DFT results

RPBE//rev-vdW-DF2 predicts that the elementary step CH<sub>3</sub>CH<sub>2</sub>I* ⟶ CH<sub>2</sub>CH<sub>2</sub>I* + H* on a Ru(0001) surface precovered with 4-isopropyltoluene at 0.6 nm⁻² (1.59 nm² cell, cymene: p-cymene) (remark: the saddle is mainly another motion than the bond's breaking; a reactant or product has no intact minimum; the clean surface's cell may differ in width; the clean surface's value is doubtful; further bonds break past the saddle) has an energy of the transition state less that on the clean surface, both relative to the gas of 0.19 eV.